Formula & Symmetry & Case & Theory & Remark & EA [eV] \\
\hline
SrHSBr & P63mc & (11-20) surface, 9.3 Å film & HSE12s & - & 2.08 \\
Ga$_{2}$Ti$_{2}$O$_{7}$ & P2$_{1}$/c, #14 & (010) slab, 14.7 Å film & GAM & - & 4.18 \\
Cd2HgSe2Te & Cm & (010) surface, 6.6 Å film & HISS & - & 3.85 \\
SbSeO & C2 & sheet, 1 layer & HLE17 & - & 4.57 \\
lithium azide (LiN$_{3}$) & C2/m, #12 & (010) slab, 6.6 Å film & PBEsol+D3(BJ) & - & 1.61 \\
Sr$_{2}$PdO$_{4}$ & Pbam, #55 & (010) slab, 9.8 Å film & DFT-HSE06 & - & 2.51 \\
Li$_{2}$Ta$_{3}$N$_{5}$ & C2/m, #12 & (110) slab, 7.7 Å film & r2SCAN+D3(BJ) & - & 2.85 \\
perovskite ScCrO$_{3}$ & - & (001) slab, 10.0 Å film & DFT-r2SCAN & not the ground state & 3.19 \\
GdAlO3 perovskite & Pnma & (100) surface, 8.0 Å film & DFT-HSE06 & - & 2.41 \\
ordered RbCl$_{0.8}$I$_{0.2}$ & C2/m, #12 & (010) slab, 9.4 Å film & DFT-PBEsol & - & 1.52 \\
CoIn$_{2}$ & I4/mcm, #140 & (101) slab, 4.2 Å film & DFT (LDA) & - & 4.22 \\
GaAl$_{4}$P$_{4}$As & Cm, #8 & (010) slab, 3.9 Å film & DFT-r2SCAN & - & 3.64 \\